Calculated properties

According to LAK on r2SCAN geometries, an In atom (bonded to 6 O at 2.08 to 2.45 Å) in amorphous InGaZnO4 (defect-free, quenched sample 3) (remark: such values missed their lab check, which had only other elements; a learned potential made the glass) has a ¹¹⁵In nuclear quadrupole coupling constant (C_Q) of 236 MHz.
At the r2SCAN meta-GGA level, an In atom (bonded to 6 O; 3.92 Å from the defect) at an O vacancy holding one H (charge +1; as H on metal; the missing O was bonded to 2 In and 1 Ga; nearest metals Ga at 1.6 Å, In at 2.2 Å, In at 2.6 Å, In at 3.2 Å and In at 3.6 Å) in amorphous phase of In-Ga-Zn-O with 3:1:1 cation stoichiometry (remark: such values missed their lab check, which had only other elements; a learned potential made the glass; the sign means little, as η is near 1) shows a ¹¹⁵In nuclear quadrupole coupling constant (C_Q) of -164 MHz and an electric field gradient asymmetry parameter of 0.95.
At the r2SCAN meta-GGA level, an In atom (bonded to 4 O at 1.98 to 2.12 Å) in amorphous In-Ga-Zn oxide (In:Ga:Zn = 4:2:3) (defect-free, quenched sample 2) (remark: such values missed their lab check, which had only other elements; a learned potential made the glass) shows a ¹¹⁵In nuclear quadrupole coupling constant (C_Q) of -356 MHz and an electric field gradient asymmetry parameter of 0.42.
According to r2SCAN meta-GGA, an In atom (bonded to 6 O; 4.00 Å from the defect) at an O vacancy holding one H (charge +1; as H on metal; the missing O was bonded to 1 In and 2 Ga; nearest metals Ga at 1.8 Å, In at 2.3 Å, Ga at 2.7 Å, In at 3.6 Å and In at 3.6 Å) in amorphous phase of In-Ga-Zn-O with 4:1:1 cation stoichiometry (remark: such values missed their lab check, which had only other elements; a learned potential made the glass) has a ¹¹⁵In nuclear quadrupole coupling constant (C_Q) of 171 MHz and an electric field gradient asymmetry parameter of 0.20.
According to HSE06 on r2SCAN geometries, an In atom (bonded to 6 O; 3.79 Å from the defect) at interstitial H (charge -1; as a hydroxyl; nearest metals In at 2.6 Å, In at 2.7 Å, In at 2.7 Å, In at 2.8 Å and In at 2.9 Å) in amorphous phase of In-Ga-Zn-O with 10:1:1 cation stoichiometry (remark: such values missed their lab check, which had only other elements; a learned potential made the glass; it may ionize in a larger cell; metals trap two of the electrons, and in HSE06 such forms are almost never as stable as charge +1) has a ¹¹⁵In nuclear quadrupole coupling constant (C_Q) of 174 MHz.
At the HSE06 on r2SCAN geometries level, an In atom (bonded to 5 O; 3.10 Å from the defect) at interstitial H (charge -1; as H on metal; nearest metals Ga at 1.8 Å, In at 2.0 Å, Zn at 2.5 Å, In at 3.1 Å and Ga at 3.2 Å) in amorphous phase of In-Ga-Zn-O with 2:1:1 cation stoichiometry (remark: such values missed their lab check, which had only other elements; a learned potential made the glass; usually not the lowest form at this charge; the sign means little, as η is near 1) shows a ¹¹⁵In nuclear quadrupole coupling constant (C_Q) of 229 MHz.
At the LAK on r2SCAN geometries level, an In atom (bonded to 5 O; 2.95 Å from the defect) at interstitial H (charge -1; as H on metal; nearest metals Ga at 1.6 Å, In at 1.9 Å, Ga at 2.7 Å, In at 2.9 Å and Ga at 3.0 Å) in amorphous In-Ga oxide (In:Ga = 1:1) (remark: such values missed their lab check, which had only other elements; a learned potential made the glass; usually not the lowest form at this charge) shows a ¹¹⁵In nuclear quadrupole coupling constant (C_Q) of -173 MHz.
According to r2SCAN meta-GGA, an In atom (bonded to 6 O; 2.55 Å from the defect) at interstitial H (charge +1; as a hydroxyl; nearest metals Ga at 2.5 Å, Ga at 2.5 Å, In at 2.6 Å, Ga at 2.7 Å and In at 3.1 Å) in amorphous In-Ga-Zn oxide (In:Ga:Zn = 2:2:1) (remark: such values missed their lab check, which had only other elements; a learned potential made the glass) has a ¹¹⁵In nuclear quadrupole coupling constant (C_Q) of -343 MHz and an electric field gradient asymmetry parameter of 0.32.
At the r2SCAN meta-GGA level, an In atom (bonded to 5 O; to 6 O without the defect; 2.69 Å from the defect) at an O vacancy (charge 0; the missing O was bonded to 3 In; nearest metals In at 1.8 Å, In at 1.9 Å, In at 2.7 Å, Zn at 3.0 Å and Zn at 3.3 Å) in amorphous ternary oxide containing indium and zinc in a mole ratio of 1 to 1 (remark: such values missed their lab check, which had only other elements; a learned potential made the glass) shows a ¹¹⁵In nuclear quadrupole coupling constant (C_Q) of 169 MHz and an electric field gradient asymmetry parameter of 0.76.
According to LAK on r2SCAN geometries, an In atom (bonded to 5 O; 3.39 Å from the defect) at an O vacancy holding one H (charge +1; as H on metal; the missing O was bonded to 3 In; nearest metals In at 2.1 Å, In at 2.2 Å, In at 2.9 Å, In at 3.5 Å and Zn at 3.6 Å) in amorphous ternary oxide containing indium and zinc in a mole ratio of 1 to 5 (remark: such values missed their lab check, which had only other elements; a learned potential made the glass) has a ¹¹⁵In nuclear quadrupole coupling constant (C_Q) of 244 MHz.
At the LAK on r2SCAN geometries level, an In atom (bonded to 6 O; 3.74 Å from the defect) at interstitial H (charge -1; as a hydroxyl; nearest metals In at 2.6 Å, In at 2.6 Å, In at 2.6 Å, In at 2.8 Å and In at 3.1 Å) in amorphous ternary oxide containing indium and gallium in a mole ratio of 3 to 1 (remark: such values missed their lab check, which had only other elements; a learned potential made the glass; it may ionize in a larger cell; metals trap two of the electrons, and in HSE06 such forms are almost never as stable as charge +1; includes a lasting rearrangement of the glass) shows a ¹¹⁵In nuclear quadrupole coupling constant (C_Q) of 200 MHz.
According to HSE06 on r2SCAN geometries, an In atom (bonded to 5 O; 3.74 Å from the defect) at interstitial H (charge +1; as a hydroxyl; nearest metals Ga at 2.5 Å, Ga at 2.5 Å, Ga at 2.7 Å, Ga at 2.8 Å and Ga at 3.1 Å) in amorphous ternary oxide containing indium and gallium in a mole ratio of 1 to 5 (remark: such values missed their lab check, which had only other elements; a learned potential made the glass) has a ¹¹⁵In nuclear quadrupole coupling constant (C_Q) of -341 MHz.